DFT results

With HSE06, we obtain for TiCuCoAl (F-43m) (remark: doubtful: a missing or small moment may come from starting with too little spin, or none) a lowest optical phonon at the zone centre (negative if imaginary) of 100.8 cm⁻¹. Calculations on Hg6S5Se (P31m) with PBEsol (remark: without LO-TO splitting) yield a top optical phonon of 280 cm-1. With HSE06, we obtain for CdPb3S3Se (R3m) (on the lattice of MgPb3S3Se) a theoretical smallest direct gap of 1.090 eV. With r2SCAN+D3(BJ), we obtain for Ga2In5Sb7 (I-4m2) an energy of formation of -0.20 eV/atom.